Simulation summary

Task: estimate the PET-OMat-S (machine-learned potential) result for CdPbSSe (R3m).
Answer: formation energy -0.52 eV/atom